Simulation summary

At the MACE-MPA-0 (machine-learned potential) level, a neutral Ga-on-Ag antisite in Ag3GaBi3S8 (R-3m) (30-atom cell, from the pure elements) shows a formation energy E_f of -1.28 eV. At the DFT (r2SCAN) level, a neutral Pd vacancy (site 3 of 7) in Pd14CuBi (Amm2) (32-atom cell, from the pure elements) shows a formation energy E_f of 1.01 eV. At the MACE-MPA-0 (machine-learned potential) level, a V_Ta× center in GaCuTa4 (I422, No. 97) (24-atom simulation cell, with respect to the elemental phases) shows a formation energy E_f of 2.87 eV. At the MACE-MPA-0 (machine-learned potential) level, a V_Ag× center (site 3 of 3) in SnAg5Mg6 (C2/m, No. 12) (24-atom simulation cell, with respect to the elemental phases) shows a formation energy E_f of 0.64 eV.